triclinic Zn$_{2}$Ag$_{4}$Si$_{2}$Se$_{3}$S$_{5}$ (P1, no. 1), uniaxial [100] strain of +4.5%
functional: PET-OMAD-S (machine-learned potential)
strain energy per atom: 11.00 meV/atom
tension-positive uniaxial stress: 3.646 GPa

cubic sodium molybdenum indium fluoride NaMoIn$_{2}$F$_{6}$ (Fm$\bar{3}$m, no. 225)
functional: HISS
highest spin moment of any atom: 2.012 Bohr magnetons

rhombohedral CdCa$_{2}$SO$_{6}$ (R$\bar{3}$, no. 148)
functional: SCAN+rVV10
directionally averaged hole effective mass (harmonic mean): 2.468 m0

rhombohedral BiSrBaSbO$_{6}$ (R3, no. 146)
functional: DFT-HSE06
calculated minimum vertical band gap: 4.033 eV

alpha-rubidium azide
functional: r2SCAN+D3(BJ)
average volume per atom: 18.2 A^3/atom

orthorhombic Zn$_{3}$CdSeTe$_{3}$ (Amm2, no. 38)
functional: DFT-HSE06
calculated band gap: 1.75 eV

rhombohedral Al$_{2}$In$_{3}$Sb$_{3}$As$_{2}$ (R3m, no. 160)
functional: DFT-r2SCAN
average volume per atom: 30.1 A^3/atom

InAgSSe (R-3m)
functional: DFT-HSE06
heat of formation: -0.40 eV per atom